| Compound | System | Method | Remark | ΔE‡ relative to the separated reactants [eV] | Activation barrier from the adsorbed state [eV] | Inhibitor-induced shift in transition-state energy (inhibited minus uninhibited surface, each at its best site) [eV] | E(adsorbed products) − E(separated reactants) [eV] | Reaction energy to the fully separated products, referenced to the separated reactants [eV] |
|---|---|---|---|---|---|---|---|---|
| amorphous SiO2 with 4.1 OH/nm² | reaction Mo(CO)6 → Mo(CO)5* + CO at a full inhibitor layer of butyl(dimethylamino)dimethylsilane (bound by SiMe2(nBu)(NMe2) + H* → SiC6H15* + C2H7N; 2.1 per nm²), less one molecule per cell,, 1.45 nm² supercell | HSE06-D3(BJ)//r2SCAN+rVV10 | not checked against measurements; one patch of a glass that a learned potential made; the slab has a lower form | 0.73 | 1.37 | 0.48 | 0.32 | 0.54 |